Calculated properties

With HSE12s, we obtain for a (101)-oriented surface of tetragonal NiAlNO (P4/nmm) (9.4-Å-thick slab) (remark: doubtful: it includes the strain energy of another functional's geometry) a surface energy per unit area of 0.83 J/m2.